Computed values

Experimentally, Mg2SiO4 (Fd-3m) has a = 8.076 Å (γ (spinel), 300 K, X-ray diffraction) and a density of 3.562 g/cm³ (ringwoodite). We ran DFT-PBEsol on γ-magnesium orthosilicate and found that its unit cell dimension a is 8.077 Å, its calculated density is 3.547 g/cm3, its ⟨dNN⟩ is 1.785 Å, its shortest bond length from O to its first coordination sphere is 1.673 Å and its distance from oxygen to the furthest atom in its first coordination sphere is 1.673 Å.
We ran DFT (LDA) on L12 Ni3Sn in Pm-3m and found that its average Fermi velocity is 1.577 10⁵ m/s.